Simulation summary

compound & symmetry & method & remark & energy of mixing from RbVBr3 and RbVCl3 in the P63/mmc structure [meV/atom] \\
\hline
Rb2V2BrCl5 & Amm2 & LDA & not the ground state; doubtful: it includes the strain energy of another functional's geometry & 0.443 \\